Q: What does transition-state theory on HSE06-D3(BJ)//r²SCAN+rVV10 give for the reaction F* + H* → HF(g) (recombinative desorption) at facing atoms of two dimer rows (Ge-F and Ge-H) on H-terminated Ge(001)-(2×1) except at the reaction site (in-plane supercell area 2.56 nm²) (remark: r2SCAN+rVV10 missed its lab check on barriers; a state with two lone dangling bonds may have a lower, spin-polarized form)?
A: The decadic logarithm of the kinetic constant for passing over the barrier, k in s⁻¹, at 300 °C is -5.8, the decadic logarithm of the kinetic constant for passing over the barrier, k in s⁻¹, at 400 °C is -2.9 and the decadic logarithm of the kinetic constant for passing over the barrier, k in s⁻¹, at 500 °C is -0.8.

Task: estimate the transition-state theory with Eckart tunneling on ωB97M-V//ωB97X-D3(BJ) result for the abstraction reaction Pt(CH3)2(CO)2 + O → Pt(CH2)(CH3)(CO)2 + OH in the gas phase (remark: not checked against measurements).
Answer: log₁₀ reaction probability per collision (100 °C, high-pressure limit) -3.7, log₁₀ reaction probability per collision (200 °C, high-pressure limit) -3.6, log₁₀ reaction probability per collision (300 °C, high-pressure limit) -3.4 and log₁₀ reaction probability per collision (400 °C, high-pressure limit) -3.3